Simulation summary

- rock salt silver chloride [Fm-3m]: HSE calculated band gap 2.4 eV; vs experimental value: band gap 3.25 eV
- rock salt potassium chloride [Fm-3m]: PBE0@PBE calculated band gap 7.3 eV; vs experimental value: band gap 8.5 eV (NaCl type)
- WNb2CN2 [P-6m2]: SevenNet-l3i5 (machine-learned potential) bulk modulus 256 GPa
- rhombohedral germanium telluride, (0001)-plane biaxial strain: -3%: GGA-PBE lowest optical phonon at the zone centre (negative if imaginary) 115.3 cm⁻¹